DFT results

At the PBEsol level, trigonal Cd<sub>6</sub>Se<sub>5</sub>S [P31m, trigonal] shows a Debye characteristic temperature from elastic data of 184.9 K. At the PBE level, cubic Pb<sub>4</sub>SeS<sub>3</sub> [Pm-3m, cubic] shows a Voigt–Reuss–Hill shear modulus of 28.75 GPa, an E<sub>VRH</sub> of 72.57 GPa, a mixing energy relative to PbSe and PbS in the Fm-3m structure of 10.02 meV atom⁻¹, a Poisson's ratio (Voigt–Reuss–Hill average) of 0.262, an isotropic aggregate V<sub>P</sub> of 3.457 km/s and a speed of sound (shear waves, polycrystal) of 1.963 km/s. According to PBEsol, a (100)-oriented orthorhombic Fe<sub>2</sub>SeTe surface [Pmmn, orthorhombic] (3.9 Å film) has a surface energy per unit area of 0.35 J/m^2. According to PET-OMat-S (machine-learned potential), the (110) surface of Y2PtZn [P4/mmm] (5.0 Å film) has a surface energy per unit area of 0.91 J/m^2.